{"compound": "B15Mg4Ni", "space_group": "#8", "system": "near configuration", "method": "PBEsol", "remark": "doubtful: the reference from which the result counts may be unsound", "energy of the pair relative to the two isolated defects [eV]": -0.718}
{"compound": "Ga6MoNbZr8", "space_group": "#121", "method": "PBEsol", "vL (polycrystal) [km/s]": 5.207, "polycrystalline shear wave velocity [km/s]": 2.670, "Debye temperature from elastic constants [K]": 336.9}
{"compound": "Sr2Au3Al4Sb", "space_group": "P-4m2", "method": "MS1", "DOS within ~0.4 eV of EF [states/eV per atom]": 0.419}
{"compound": "Zr3TaSi2", "space_group": "Fmm2", "system": "neutral Ta vacancy, 36-atom cell", "method": "r²SCAN+D3(BJ)-ATM", "DOS within ~0.4 eV of EF [states/eV per atom]": 0.513}
{"compound": "Ba2InO6Ru", "space_group": "#225", "system": "substitutional Hg impurity at the In site, substituted fraction x = 1/4", "method": "r²SCAN+rVV10", "remark": "not the ground state", "total spin magnetic moment of the cell [Bohr magnetons]": 11, "largest local spin magnetic moment μ_spin [Bohr magnetons]": 1.760}
{"compound": "InB5P3As3", "space_group": "Cm", "system": "Si substituting for As (next to 3 B and 1 In), 1 in 9", "method": "PBEsol", "DOS within ~0.4 eV of EF [states/eV per atom]": 0.066}
{"compound": "zinc-blende AlAs", "space_group": "F-43m", "experiment": "a = 5.662 Å", "method": "HSE06", "a [angstrom]": 5.682}
{"compound": "Ga9SrZn3", "space_group": "#12", "method": "r2SCAN", "DOS within ~0.4 eV of EF [states/eV per atom]": 0.321}
{"compound": "Al6N2P3As", "space_group": "Cm", "system": "O substituting for N (site 1 of 2), 1 in 6", "method": "r2SCAN", "calculated largest energy gap near the Fermi level [eV]": 0.366, "calculated highest occupied to lowest unoccupied eigenvalue gap [eV]": 0.347}
{"compound": "Bi2Pb2S5", "space_group": "#164", "system": "ultrathin sheet, 2 ML", "method": "HSE12", "calculated smallest direct gap [eV]": 1.483}
{"compound": "CdCsPrSe3", "space_group": "#63", "method": "PBEsol", "magnetic moment per atom [μB per atom]": 0.33}
{"compound": "Br6IrK2", "space_group": "#225", "system": "(111) facet, 11.7 Å thin film", "method": "r²SCAN+SOC", "DOS within ~0.2 eV of EF [states/eV per atom]": 0.539}
{"compound": "Y2C3N6", "space_group": "C2/m", "method": "LDA", "GH [GPa]": 49.19, "polycrystalline Young's modulus (Hill) [GPa]": 129.9, "νH": 0.320}
{"compound": "Cd3Pb4Se8Sn", "space_group": "#6", "system": "neutral Sn self-interstitial, 32-atom supercell, elemental reference states", "method": "LDA", "remark": "doubtful: it includes the strain energy of another functional's geometry", "ΔEf [eV]": 0.58}
{"compound": "Al2Cr", "space_group": "#141", "method": "HSE06", "DOS within ~0.4 eV of EF [states/eV per atom]": 0.360, "spin polarisation in the vicinity of the Fermi level [%]": -23.32, "largest local spin magnetic moment μ_spin [Bohr magnetons]": 3.455}
{"compound": "S4Se2Sn3", "space_group": "#146", "system": "ultrathin sheet, 1 monolayer", "method": "HSE06+D3", "cleavage energy Ecl [J/m^2]": 0.21}
{"compound": "CaGePt", "space_group": "#198", "method": "r2SCAN", "density ρ [g cm⁻³]": 7.598, "average nearest-neighbor distance ⟨dNN⟩ [angstrom]": 2.644, "a [angstrom]": 6.456, "average distance between Ge and its 3 nearest neighbours [angstrom]": 2.379}
{"compound": "Ag3Te", "space_group": "P63/mmc", "system": "(10-11) surface, 10.6 Å film", "method": "optB86b-vdW", "DOS within ~0.2 eV of EF [states/eV per atom]": 0.194}
{"compound": "HLiNd2O3", "space_group": "#71", "system": "(010) facet, 5.5 Å thin film", "method": "r2SCAN", "magnetic moment per atom [μB per atom]": 0.86}
{"compound": "C5PtTi7", "space_group": "#8", "system": "well-separated dopants", "method": "HSE06", "remark": "doubtful: it includes the strain energy of another functional's geometry", "energy of the pair relative to the two isolated defects [eV]": 1.030}
{"compound": "Rh5Ti", "space_group": "#65", "system": "(100) facet, 5.7 Å thin film", "method": "HSE06", "DOS within ~0.2 eV of EF [states/eV per atom]": 0.967}
{"compound": "K2O3Pb", "space_group": "#36", "system": "substitutional P impurity at the O site (next to 2 Pb), substituted fraction x = 1/18", "method": "DD-RSH-CAM", "total spin magnetic moment of the cell [Bohr magnetons]": 1, "largest local spin magnetic moment μ_spin [Bohr magnetons]": 0.390}
{"compound": "MoNb2Ru", "space_group": "#225", "system": "neutral N interstitial, 32-atom supercell, elemental reference states", "method": "r2SCAN", "ΔEf [eV]": -0.34}
{"compound": "CoLa2Ru3", "space_group": "#166", "method": "HSE06", "largest local spin magnetic moment μ_spin [Bohr magnetons]": 1.897}